Simulation summary

We ran HSE06-D3(BJ)//r²SCAN+rVV10 on the etch step *Ga + *OH + HBr(g) → *Ga-Br + H2O(g) (HBr turning OH into H2O) on GaN(0001) with every outermost Ga singly capped (OH:H2O = 3:1) (1.05 nm² surface cell) (remark: not checked against measurements; the polar slab has an unscreened field; the surface is metastable, as it has a lower form) and found that its ΔE (separated reactants → separated products, best site) is -0.85 eV. When N2O* dissociation into N2* + O* on the Mo(110) surface at an acac coverage of 2.3 nm⁻² (1.75 nm² cell, acac: acetylacetonate) is calculated with RPBE//rev-vdW-DF2 (remark: not checked against measurements; the layer rearranges into a higher form than its reference, and a lower one may exist; an adsorbed state may be short-lived; it may split as it lands; the layer has a lower arrangement that the search missed), the ΔE of reaction with adsorbates at infinite separation is -2.76 eV.